Calculated properties

Within ωB97X-D3(BJ), gaseous GeCl(NMe2)2 (name: chlorobis(dimethylamido)germanium) is found to have a Ge–Cl distance of 2.201 Å, a min. Ge-N distance (centre to ligand) of 1.835 Å, a largest Ge–N separation between centre and ligand of 1.840 Å, a smallest ∠(Cl–Ge–N) of 104 °, a largest chlorine–germanium–nitrogen bond angle of 110 ° and a N-Ge-N bond angle of 105 °.

Within ωB97X-D3(BJ), the gas-phase ligand exchange GeCl4 + Al(N(CH3)2)3 → GeCl3N(CH3)2 + Al(N(CH3)2)2Cl is found to have an internuclear separation of the reacting Ge–Cl bond in the first reactant of 2.11 Å, a MBO(Ge–Cl) for the reacting bond in the first reactant of 1.12, a q(Ge) (Hirshfeld, reactant 1) of 0.42 e, a separation between the Al and N atoms of the second reactant's reacting bond of 1.78 Å, a Mayer bond order (MBO) of the reactive Al–N bond in the second reactant of 1.11 and a Hirshfeld partial charge on the Al atom of the second reactant of 0.58 e.

gaseous GeCl3(NC4H8)⁺ (doublet, cation of: trichloro(pyrrolidino)germane) was studied in ωB97X-D3(BJ), where its Ge–Cl distance (center to ligand) equals 2.084 Å, its Ge–N distance equals 1.925 Å, its narrowest Cl–Ge–Cl angle equals 114 °, its θ_max(Cl–Ge–Cl) equals 115 °, its smallest ∠(Cl–Ge–N) equals 103 ° and its largest chlorine–germanium–nitrogen bond angle equals 106 °.

gaseous GeCl2(NH2)2⁺ (doublet, cation of: diaminodichlorogermane) was studied in ωB97X-D3(BJ), where its Ge–Cl distance (center to ligand) equals 2.070 Å, its Ge–N distance (center to ligand) equals 1.845 Å, its Cl-Ge-Cl bond angle equals 119 °, its θ(Cl–Ge–N) equals 111 ° and its N-Ge-N bond angle equals 89 °.

Within ωB97X-D3(BJ), gaseous GeCl(NH2)3⁺ (doublet, cation of: triaminochlorogermane) is found to have a Ge–Cl distance of 2.089 Å, a min. Ge-N distance (centre to ligand) of 1.778 Å, a largest Ge–N separation between centre and ligand of 1.846 Å, a smallest ∠(Cl–Ge–N) of 108 °, a largest chlorine–germanium–nitrogen bond angle of 125 ° and a narrowest N–Ge–N angle of 89 °.

Within ωB97X-D3(BJ), the transition state for the gas-phase ligand-exchange reaction GeCl4 + Si2H6 → GeHCl3 + SiH3SiH2Cl (reaction path with spin multiplicity 1) is found to have a r(Ge–Cl) for the bond being broken of 2.44 Å, a Mayer bond order for the Ge-Cl bond being cleaved of 0.55, a r(Si–H) for the bond being broken of 1.68 Å, a Mayer bond order for the Si-H bond being cleaved of 0.42, a Ge···H separation in the nascent bond of 1.64 Å and a Mayer bond order of the incipient Ge···H bond of 0.49.